Calculated properties

We ran r2SCAN on the (001) surface plane of C54 titanium digermanide (11.0 Å thin film) (remark: doubtful: it includes the strain energy of another functional's geometry) and found that its surface energy is 1.7 J/m2.

We ran MACE-MPA-0 (machine-learned potential) on the (010) surface of HfZrO4 (Pc) (5.2 Å film) and found that its surface energy is 0.8 J/m2.

When the (100) surface plane of Mo2Nb (Fmmm) (7.9 Å thin film) is calculated with PET-MAD-S 1.6 (machine-learned potential), the surface energy is 3.1 J/m2.

When the (001) surface plane of Ag2Li (P2/m) (6.7 Å thin film) is calculated with PBE+D3, the surface energy is 1.3 J/m2.

We ran PBEsol on the (100) surface plane of Cd4S3Se2Zn (Imm2) (6.2 Å thin film) and found that its surface energy is 0.4 J/m2.

We ran MACE-MPA-0 (machine-learned potential) on the (001) surface of Ni3Sn2Sb2 (C2/m) (10.4 Å film) and found that its surface energy is 0.6 J/m2.

When the (110) surface plane of sphalerite-type cadmium telluride (14.0 Å thin film) is calculated with SevenNet-l3i5+D3(BJ) (machine-learned potential), the surface energy is 0.3 J/m2.

We ran PBEsol on the (110) surface plane of PdSnZr (F-43m) (8.9 Å thin film) and found that its surface energy is 1.9 J/m2.